r2SCAN meta-GGA predicts that SrSi2 (strontium disilicide) in P4_332 has a Voigt–Reuss–Hill shear modulus of 35.13 GPa, a VRH-averaged elastic modulus E of 88.94 GPa, an elastic tensor component C11 of 90.47 GPa, an elastic tensor component C12 of 49.69 GPa, an elastic tensor component C44 of 50.57 GPa and a Poisson's ratio (Voigt–Reuss–Hill average) of 0.266.